LiMnO4 [Cmcm] / DFT-r2SCAN / D_calc: 2.93 g cm⁻³ / energy relative to competing phases: 146 meV atom⁻¹ / cohesive energy (E_coh): 4.20 eV/atom
Pt₂Sb [I4/mcm] / DFT-r2SCAN / bulk modulus B0: 164 GPa
BaLaMn₂O₆ [Fm3̄m] / r²SCAN+U / magnetization M: 0.70 Bohr magnetons per atom [experiment: BaLaMn2O6 (A-site ordered perovskite, tetragonal, P4/mmm): saturation moment per atom = 0.6 μB (in 5 T field, magnetization)]
LiFe₃Cr₂O₈ [Imm2] / r²SCAN+U / highest magnetic moment on any atom: 3.94 μB / saturation magnetization: 0.40 T / energy gain of the FM state over the most stable alternative spin configuration: -115 meV per magnetic atom [experiment: Li0.5Fe1.5CrO4 (alloy, spinel): saturation moment per atom = 0.12 μB (0 K)]